DFT results

Formula, Case, Functional, Remark, ECN of Ba, max. Ba displacement from ideal site [Å], Average Zr–ligand bond length [Å], Shortest Zr–X bond (X = any bonded atom) [Å], ECN of Zr, max. Zr displacement from ideal site [Å]
perovskite SrZrO3 with 4 Ba for Sr in 8 formula units, "one quasi-random cell, stress-free, space group Pmm2", r2SCAN+rVV10, not checked against measurements, 10.4, 0.07, 2.098, 2.078, 6, 0.03